Task: estimate the r²SCAN result for ScZr2Al (P4/mmm).
Answer: optical absorption per unit volume of a small spherical particle in water between 400 and 700 nm 17 μm²/μm³ and optical absorption per unit volume of a small spherical particle in water between 700 and 1350 nm 4.1 μm²/μm³

Task: estimate the r²SCAN result for Rb2LiAg3F12 (R-3).
Answer: formation energy -1.92 eV per atom

Q: What does r²SCAN give for ScTi2W (P4/mmm)?
A: The Re ε_r at 633 nm wavelength is 5.6 and the ε″(633 nm) is 20.

Q: What does r2SCAN+rVV10 shifted to the HSE06 gap give for C7H12AgNO3S (C2)?
A: The static index of refraction (electronic only) is 1.68, the electronic dielectric constant is 2.82, the refractive index n (λ = 589 nm) is 1.70, the long-wavelength Δn is 0.056, the 589 nm birefringence is 0.060 and the Abbe no. is 39.

Q: What does r2SCAN+SOC give for CeBr4 (cerium(IV) bromide) (C2/m)?
A: The SOC-induced valence-band spin splitting is 0.00 meV, the α (VB spin splitting) is 0.00 eV Å, the spin splitting of the conduction band is 0.00 meV and the linear spin-splitting coefficient of the conduction band is 0.00 eV Å.

Q: What does r2SCAN+rVV10 give for Rb2KAlCl6 (Fm-3m)?
A: The splitting of the top two valence bands is 0.00 eV.

Task: estimate the r2SCAN+rVV10 shifted to the HSE06 gap result for TlNpH2F8 (P-1).
Answer: direct-transition absorption onset at α = 1 × 10⁴ cm⁻¹ 4.45 eV, calculated E_onset − E_g 1.13 eV, direct-transition absorption onset at α = 10 × 10⁴ cm⁻¹ 6.22 eV, direct optical absorption coefficient α at λ = 589 nm 0.00 per μm and ideal solar cell efficiency for a 0.5 μm thick absorber with direct absorption only 0.3 %

Q: What does r2SCAN shifted to the HSE06 gap give for Lu3Ga5O12 (Ia-3d)?
A: The static index of refraction (electronic only) is 1.91, the electronic dielectric constant is 3.65, the refractive index n (λ = 589 nm) is 1.94, the Abbe no. is 50, the direct-transition absorption onset at α = 1 × 10⁴ cm⁻¹ is 5.31 eV and the calculated E_onset − E_g is 0.10 eV.